Simulation summary

Formula; System; Functional; Remark; Transition-state energy (relative to the separated reactants) [eV]; Activation barrier (from the adsorbed state) [eV]; Shift of the transition-state energy by the inhibitor (inhibited less uninhibited surface, each at its best site) [eV]; Reaction energy (from the separated reactants to the adsorbed products) [eV]; Reaction energy (from the separated reactants to the separated products) [eV]
a-SiO2 with a surface OH coverage of 4.1 per nm²; "reaction Mo(CO)6 → Mo(CO)5* + CO at a full inhibitor layer of methanesulfonic acid (bound by MeSO3H + OH* → CH3SO3* + H2O; 3.4 per nm²), less one molecule per cell,, cell footprint 1.45 nm²"; rev-vdW-DF2//r2SCAN+rVV10; "not checked against measurements; one patch of a glass that a learned potential made; the slab has a lower form"; 0.73; 1.52; 0.21; 0.70; 0.91